First-principles data

GLLB-SC run on MoN2 (#194) finished: theoretical band gap = 1.60 eV
r2SCAN run on RbNaMgO2 (C2/c), at 5 GPa finished: longest distance from Mg to its first shell of neighbours = 1.981 Å, change in volume = -7.073 %